DFT results

zinc germanium dinitride (space group R3m), neutral Zn monovacancy, 28-atom supercell, -0.8% in-plane biaxial strain, (0001)-oriented in the ordered crystal's frame, pure-element reservoirs by MACE-MPA-0+D3(BJ) (machine-learned potential) -> defect formation energy 3.89 eV
In2AsSb (space group P3m1), neutral Sb-on-In antisite defect (next to 1 As and 3 Sb), 36-atom supercell, elemental reference states by DFT-PBEsol (remark: doubtful) -> defect formation energy 1.31 eV
PdPtTe4 (space group P21/c), neutral Te-on-Pt antisite defect, 24-atom supercell, elemental reference states by PET-MAD-S 1.6 (machine-learned potential) (remark: doubtful: it includes the strain energy of another functional's geometry) -> defect formation energy 2.46 eV
GeSi5 (space group P3m1), neutral F interstitial, 24-atom cell, Ge-rich by AM05 (remark: doubtful: it includes the strain energy of another functional's geometry) -> defect formation energy -1.38 eV